DFT results

1. HCHO on Al/Co-terminated CoAl(110): r2SCAN+rVV10//rev-vdW-DF2 (remark: the same calculation in rev-vdW-DF2 missed its lab check; the slab's lower magnetic state isn't used) adsorption energy (negative values indicate binding) -2.10 eV, E_f [CH4(g)/H2O(g)/H2(g) reference] 0.51 eV
2. H-capped diamond(111) (one H on every first-layer C) with adsorbed SiCl4, adsorbed as the whole molecule, 1.14 per square nanometre: r2SCAN+rVV10 (remark: not checked against measurements) E_ads (negative for stable adsorption) -0.35 eV
3. AlCl3 adsorbed on bare Pt(111), coverage 0.94 per nm², intact: RPA@PBEsol//r2SCAN+rVV10 (remark: not checked against measurements; counts from the monomer, though the vapour can be largely dimers) E_ads (negative for stable adsorption) -1.67 eV
4. ZrCl4(ads) on clean Al(111), adsorbed as the whole molecule, 0.91 per square nanometre: rev-vdW-DF2 (remark: the same calculation in r2SCAN+rVV10 missed its lab check) E_ads (negative for stable adsorption) -1.14 eV
5. WCl6(ads) on clean Rh(111), adsorbed as the whole molecule, 1.01 per square nanometre: rev-vdW-DF2 (remark: the same calculation in r2SCAN+rVV10 missed its lab check; at best metastable, as a reacted form is lower in r2SCAN+rVV10) E_ads (negative for stable adsorption) -2.94 eV
6. H2S(ads) on clean Ir(111), adsorbed as the whole molecule, 0.98 per square nanometre: RPA@PBEsol//r2SCAN+rVV10 (remark: this method missed its lab check; at best metastable, as a reacted form is lower in r2SCAN+rVV10) E_ads (negative for stable adsorption) -0.93 eV
7. AlHCl2 on Mo(110): r2SCAN+rVV10//rev-vdW-DF2 (remark: the same calculation in rev-vdW-DF2 missed its lab check; some starts fell apart, so it may be short-lived) adsorption energy (negative values indicate binding) -2.93 eV, ΔE_f (vs. Al(s), HCl(g), H2(g)) -4.61 eV
8. SiBrI3 on Si-terminated C54-TiSi2(111): r2SCAN+rVV10//rev-vdW-DF2 (remark: the same calculation in rev-vdW-DF2 missed its lab check) adsorption energy (negative values indicate binding) -0.70 eV, E_form using HBr, SiH4, HI and H2 gases as references -3.54 eV
9. SiCl4 adsorbed on aminated monoclinic HfO2(001), with 3.8 bridging NH2 and 3.8 bridging OH per nm², adsorbed as the whole molecule, 0.95 per square nanometre: r2SCAN+rVV10 (remark: not checked against measurements; the surface is metastable, as it has a lower form) E_ads (negative for stable adsorption) -1.37 eV
10. H2O adsorbed on α-cristobalite SiO2(101) with 4.9 Si-H per nm², coverage 0.61 per nm², intact: HSE06-D3//r2SCAN+rVV10 (remark: not checked against measurements) E_ads (negative for stable adsorption) -0.23 eV
11. SiCl4 adsorbed on bare α-MoO3(010), coverage 0.77 per nm², intact: rev-vdW-DF2//r2SCAN+rVV10 (remark: not checked against measurements) E_ads (negative for stable adsorption) -0.26 eV
12. MeOH adsorbed on bare α-Al2O3(0001), coverage 0.73 per nm², intact: RPA+rSE@PBEsol//r2SCAN+rVV10 E_ads (negative for stable adsorption) -1.59 eV
13. HfI4 adsorbed on bare β-Mo2N(001), coverage 0.69 per nm², intact: r2SCAN+rVV10 (remark: this method missed its lab check; the surface is metastable, as it has a lower form) E_ads (negative for stable adsorption) -5.09 eV
14. BuPO3H2 adsorbed on hydroxylated monoclinic ZrO2(-111), with 4.5 bridging OH per nm², adsorbed as the whole molecule, 0.75 per square nanometre: HSE06-D3//r2SCAN+rVV10 (remark: not checked against measurements; at best metastable, as a reacted form is lower in r2SCAN+rVV10) E_ads (negative for stable adsorption) -2.39 eV
15. I2 on the Si-terminated IrSi(011) surface (axes b < a < c): r2SCAN+rVV10//rev-vdW-DF2 (remark: the same calculation in rev-vdW-DF2 missed its lab check; some starts fell apart, so it may be short-lived) adsorption energy (negative values indicate binding) -1.32 eV, ΔE_form (ref. HI(g) and H2(g)) -1.22 eV
16. HCl adsorbed on fluorinated bixbyite Y2O3(111), with 3.1 bridging F per nm², coverage 0.52 per nm², intact: rev-vdW-DF2//r2SCAN+rVV10 (remark: not checked against measurements; at best metastable, as a reacted form is lower in r2SCAN+rVV10) E_ads (negative for stable adsorption) -0.35 eV
17. CH2F2(ads) on bare cubic-phase TaN(100), distorted, adsorbed as the whole molecule, 0.65 per square nanometre: vdW-DF2 (remark: the same calculation in r2SCAN+rVV10 missed its lab check; the clean slab has a lower form in this method; the thin slab distorts; the surface is metastable, as it has a lower form) E_ads (negative for stable adsorption) -0.39 eV
18. adsorbed AlCl3 on the clean p(2×2)-reconstructed Si0.5Ge0.5(100) surface with buckled dimers, adsorbed as the whole molecule, 0.82 per square nanometre: rev-vdW-DF2//r2SCAN+rVV10 (remark: the same calculation in r2SCAN+rVV10 missed its lab check; one random arrangement of the alloy; counts from the monomer, though the vapour can be largely dimers) E_ads (negative for stable adsorption) -1.79 eV
19. H2O2 adsorbed at the fluorinated (10-10) face of wurtzite ZnO, 11.9 F per square nanometre, adsorbed as the whole molecule, 0.75 per square nanometre: ωB97M-V//r2SCAN+rVV10 (remark: not checked against measurements; the surface is metastable, as it has a lower form) E_ads (negative for stable adsorption) -1.02 eV
20. SiF3N(CH3)2(ads) on the mixed Mo–Si termination of tetragonal MoSi2(110): RPBE//rev-vdW-DF2 (remark: the same calculation in rev-vdW-DF2 missed its lab check) adsorption energy (negative values indicate binding) 0.40 eV, ΔE_f (references: CH4(g), NH3(g), SiH4(g), HF(g), H2(g)) -1.24 eV
21. TiCl4 adsorbed on freestanding monolayer h-BN, adsorbed as the whole molecule, 0.74 per square nanometre: RPBE-D3//r2SCAN+rVV10 (remark: not checked against measurements) E_ads (negative for stable adsorption) -0.38 eV
22. NH3 adsorbed on bare MgO(100), coverage 0.71 per nm², intact: rev-vdW-DF2//r2SCAN+rVV10 E_ads (negative for stable adsorption) -0.57 eV
23. hexafluoroacetylacetone (enol) adsorbed on bare amorphous InGaZnO4, adsorbed as the whole molecule, 0.86 per square nanometre: HSE06-D3//r2SCAN+rVV10 (remark: not checked against measurements; one small patch, and a learned potential made the glass; at best metastable, as a reacted form is lower in r2SCAN+rVV10; a bond of the surface opens) E_ads (negative for stable adsorption) -2.20 eV
24. SiH3(NEt2) adsorbed on Si(100)-(2×1), with one OH and one H on each dimer, and every OH on the same side of the row, adsorbed as the whole molecule, 0.85 per square nanometre: RPBE-D3//r2SCAN+rVV10 (remark: not checked against measurements) E_ads (negative for stable adsorption) -0.62 eV